Computed values

V3SiC (space group Cmcm) was studied in DFT-PBEsol, where its volume equals 11.3 Å³/atom.
Mn3Ta2Si(10-10) (space group P6_3/mmc, No. 194) (12.5 Å film) was studied in DFT-r2SCAN, where its magnetization M equals 0.88 Bohr magnetons per atom.
PdLa2As(001) (space group Cmcm, No. 63) (8.7 Å film) was studied in DFT-r2SCAN, where its N(E) within ~0.2 eV of EF equals 0.804 states/eV per atom.
A neutral interstitial copper atom (Cu_i) in LaBaF5 (space group C2/c, No. 15) (28-atom cell) was studied in HSE03, where its calculated maximum bandgap in the neighbourhood of the Fermi energy equals 2.546 eV, its calculated HOMO-LUMO gap equals 1.451 eV, its total magnetization of the cell equals 1 Bohr magnetons and its maximum local spin moment equals 0.124 Bohr magnetons.
Within r2SCAN+D3(BJ)-ATM, ordered In0.8Ga0.2As0.8Sb0.2(010) (space group Cm, No. 8) (8.6 Å film) is found to have an electron affinity (EA) of 3.84 eV.
FeTaGe (space group P6_3mc, No. 186) was studied in DFT-HSE06, where its N(E) within ~0.2 eV of EF equals 0.300 states/eV per atom, its spin polarisation of the electronic states near the Fermi level equals -16.34 % and its maximum local spin moment equals 2.471 Bohr magnetons.
Within rev-vdW-DF2, a nanosheet of Ti2TaHfSe8 (space group C2/m, No. 12) (2 layers) is found to have an E_vac − EF of 5.26 eV.
Within SCAN, GaBAs2(11-20) (space group P3m1, No. 156) (3.7 Å film) is found to have an electron affinity (EA) of 4.18 eV.
A nickel dopant on a copper site (Ni_Cu) in Al2CuCo (space group Fm-3m, No. 225) (1 in 8) was studied in DFT-HSE06, where its N(E) within ~0.4 eV of EF equals 0.359 states/eV per atom.
Within r2SCAN+D3(BJ)-ATM, the (110) surface of RhSn4 (space group I41/acd) (4.4 Å film) is found to have a surface energy of 0.82 J/m².
CdPb4Te5(100) (space group C2/m, No. 12) (7.7 Å film) was studied in HISS, where its electron affinity (EA) equals 4.07 eV.
Within DFT (LDA), FeYF6(100) (space group C2/m, No. 12) (10.5 Å film) is found to have a magnetization M of 0.62 Bohr magnetons per atom.
Within DFT-r2SCAN, Ti3Fe2O8 (space group C2/m, No. 12) is found to have a volume of 10.8 Å³/atom.
Within DFT (LDA), ordered Mg0.4Zn0.6S(100) (space group Imm2, No. 44) (7.7 Å film) is found to have an electron affinity (EA) of 3.67 eV.
Be2MgHg2Se3Te2 (space group Cm, No. 8) was studied in M06-2X, where its optical transition energy (median) equals 8.110 eV.
Within HISS, ZnPd2PtSc4 (space group C2/m, No. 12) is found to have a calculated bandgap energy of 0.00 eV.
Within DFT-HSE06, a neutral vacant tantalum site (Va_Ta) (next to 1 Ta, 3 Ti and 12 V) in V8Ta3Ti (space group P3m1, No. 156) (36-atom cell) is found to have a N(E) within ~0.4 eV of EF of 0.763 states/eV per atom.
The (11-20) surface of In5As2Sb3 (space group R-3m) (6.1 Å film) was studied in HISS, where its E_vac − EF equals 4.35 eV.
The (110) surface of In2PAs (space group Pca21) (10.3 Å film) was studied in DFT-r2SCAN, where its ionisation energy equals 4.85 eV.
Al6NiRu3(010) (space group Amm2, No. 38) (4.3 Å film) was studied in DFT-r2SCAN, where its E_vac − EF equals 4.69 eV.
Within PET-OMat-S (machine-learned potential), In7Mg2Ba3 (space group R-3m, No. 166) is found to have a ΔEf of -0.39 eV atom⁻¹.
Within DFT (LDA), a neutral vacant nitrogen site (Va_N) in nickel nitride (space group P6_322, No. 182) (24-atom cell, N-rich) (remark: doubtful: it includes the strain energy of another functional's geometry) is found to have a formation energy of 1.78 eV.
VNb2TaC2(11-20) (space group P3m1, No. 156) (4.6 Å film) was studied in HISS+SOC, where its E_vac − EF equals 3.31 eV.
The (10-10) surface of Ge5Si (space group P-62m) (11.9 Å film, hydrogen-capped) was studied in HSEsol, where its calculated minimum direct energy gap equals 1.757 eV.